First-principles data

r2SCAN meta-GGA run on orthorhombic NdCrS₃ [#62] finished: TN (without 4f moments) = 88 K, MFA critical temperature neglecting the 4f magnetic moments = 207 K, paramagnetic Curie temperature θp with 4f moments omitted = -12 K, bandwidth of the spin-wave dispersion = 51 meV, largest spin-wave velocity = 11 km/s, minimum spin-wave velocity = 3.5 km/s